Computed values

The reaction O-Ge(OMe)3* + Se(SiMe3)2 → O-Ge(OMe)2(Se(SiMe3))* + SiMe3(OMe) (ligand swap with a co-reactant; following O-H* + Ge(OMe)4 → O-Ge(OMe)3* + MeOH; the grafted Ge is bonded to one O of the surface) on α-cristobalite SiO2(101) with a single-silanol surface concentration of 4.9 × 10¹⁴ cm⁻² (1.63 nm² supercell) was studied in rev-vdW-DF2//r2SCAN+rVV10 (remark: not checked against measurements), where its ΔE‡ relative to the adsorbed reactants equals 0.72 eV, its relative energy of the TS (separated reactants = 0) equals 0.09 eV, its E(TS) − E(adsorbed products) equals 1.51 eV and its overall activation energy (maximum energy increase from any state to any later state, including desorption) equals 0.72 eV.